Simulation summary

Calculations on SnSiO$_{3}$ (#13) with DFT (r2SCAN) yield a volume per atom of 13.3 Å³/atom.
With DFT-PBEsol, we obtain for YBiO4 (I41/amd) (remark: doubtful: it includes the strain energy of another functional's geometry) a formation energy per atom of -1.90 eV/atom.